DFT results

Zn$_3$CaO$_4$ (Amm2) by rigid-ion Morse (force field) -> B$_0$ 110 GPa
SnHf$_2$Pb$_3$O$_9$ (P3m1) by MACE-MPA-0 (machine-learned potential) -> B$_0$ 130 GPa
PtCoGeSi (Pm) by PET-OMat-S (machine-learned potential) -> B$_0$ 161 GPa
NbBiLi$_2$O$_6$ (R3) by SevenNet-0 (machine-learned potential) -> B$_0$ 82 GPa